Computed values

DD-PBE0 on HSE06 geometries predicts that C on O's site next to C on O's site in monoclinic ZrO2 [P21/c] (charge +1, spin 1/2, on the O site with 3 Zr at a mean 2.09 Å and the O site with 3 Zr at a mean 2.09 Å, about C1 symmetry, nucleus: Zr with 6 O at 2.06 to 2.22 Å and 1 C at 2.38 Å, 2.38 Å from the atom with the most spin) (remark: not checked against measurements) has a ⁹¹Zr quadrupole coupling constant CQ of -48.3 MHz.